H as an interstitial at the interface of Al(001) on Si(001), 1.69×10¹⁴ per cm² by r²SCAN (remark: the contact is strongly strained; an idealized interface; this method failed its lab check) → energy of the interstitial configuration in the interior of silicon, measured from the primary interface site 1.33 eV, ΔE (main interface site → interfacial interstitial site) 0.00 eV, energy of the interstitial configuration in the interior of aluminum, measured from the primary interface site 0.50 eV
C in place of As at the interface of Au(001) on GaAs(001), 1.56×10¹⁴ per cm² by r²SCAN (remark: an idealized interface; this method failed its lab check on Si and Ge) → relative energy (As site in bulk-like GaAs vs. main interface site) 0.51 eV, E(As site, 8th atomic layer of GaAs) − E(main interface site) 0.42 eV, energy to move the impurity from the main interface site to the As site in the fourth atomic layer of GaAs 0.13 eV, E(As site, 2nd GaAs atomic layer) − E(main interface site) 0.00 eV
indium replacing silicon at the interface between TiSi(101) and Si(001), incorporated dose: 1.69x10^14 at/cm2 by HSE06 (remark: an idealized interface; the same calculation in r2SCAN failed its lab check) → ΔE vs. main interface site (Si site, Si interior) 1.25 eV, energy change on moving the impurity from the main interface site to a substitutional site in the third atomic layer of Si 0.89 eV, energy of the substitutional solute in the first atomic layer on the Si side, relative to the primary interface site 0.16 eV, energy on the Si site in the first atomic layer of TiSi relative to the main interface site 0.00 eV, relative energy (Si site in bulk-like TiSi vs. main interface site) 1.80 eV
B_Ge or B_Si substitutional defect at the NiSi<sub>0.5</sub>Ge<sub>0.5</sub>(10-1)/Si<sub>0.5</sub>Ge<sub>0.5</sub>(111) interface, incorporated dose: 1.88x10^14 at/cm2 by r²SCAN (remark: an idealized interface; this method failed its lab check) → energy on the Si site in the first atomic layer of NiSi<sub>0.5</sub>Ge<sub>0.5</sub> relative to the main interface site 0.20 eV, relative energy (Ge site in bulk-like NiSi<sub>0.5</sub>Ge<sub>0.5</sub> vs. main interface site) 0.90 eV
N in place of Si at the interface of CoSi2(001) on Si(001), sevenfold, 1.69×10¹⁴ per cm² by r²SCAN (remark: another sort of site lies lower; the contact is strongly strained; a lone dopant may differ; an idealized interface; this method failed its lab check) → energy of the interstitial configuration in the interior of silicon, measured from the primary interface site 0.51 eV, ΔE vs. main interface site (Si site, Si interior) 0.66 eV, energy at the substitutional site in the seventh Si atomic layer relative to the main interface site 0.61 eV, energy change on moving the impurity from the main interface site to a substitutional site in the third atomic layer of Si 0.00 eV, energy of the substitutional solute in the first atomic layer on the Si side, relative to the primary interface site 0.13 eV, E(X_Co, interface) − E(X, main interface site) -1.61 eV
carbon replacing silicon at the interface between NiSi(100) and Si(111), incorporated dose: 1.3x10^14 at/cm2 by r²SCAN (remark: another sort of site lies lower; the contact is strongly strained; an idealized interface; this method failed its lab check) → ΔE vs. main interface site (Si site, Si interior) 0.33 eV, E(Si site, 6th atomic layer of Si) − E(main interface site) 0.26 eV, energy change on moving the impurity from the main interface site to a substitutional site in the third atomic layer of Si 0.17 eV, E(Si site, 2nd atomic layer of Si) − E(main interface site) 0.00 eV, energy of the substitutional solute in the first atomic layer on the Si side, relative to the primary interface site 0.16 eV, ΔE (main interface site → interfacial interstitial site) -0.24 eV
P-for-Si substitution at the interface of an Ti(0001) film on 4H-SiC(0001), incorporated dose: 3.05x10^14 at/cm2 by HSE06 (remark: a lone dopant may differ; an idealized interface; the same calculation in r2SCAN failed its lab check on Si and Ge) → energy cost of moving the impurity from the main interface site to an Si site deep inside the 4H polytype of SiC 1.59 eV, ΔE for Si-site substitution in atomic layer 3 of 4H-SiC, relative to the main interface site 0.89 eV, relative energy of the substitutional impurity on the Si site in the 1st atomic layer of 4H-SiC (main interface site = 0) 0.00 eV
Pd_Ti at the TiSi(101)/Si(001) interface, incorporated dose: 1.69x10^14 at/cm2 by r²SCAN (remark: another sort of site lies lower; a lone dopant may differ; an idealized interface; this method failed its lab check) → energy of the interstitial configuration in the interior of silicon, measured from the primary interface site 0.81 eV, energy of the substitutional solute in the first atomic layer on the Si side, relative to the primary interface site -0.93 eV, ΔE (main interface site → interfacial interstitial site) -0.97 eV, energy on the Ti site in the first atomic layer of TiSi relative to the main interface site 0.11 eV, E(Ti site, 2nd TiSi atomic layer) − E(main interface site) 0.00 eV, relative energy (substituting for Ti in atomic layer 3 of TiSi, vs. main interface site) 0.00 eV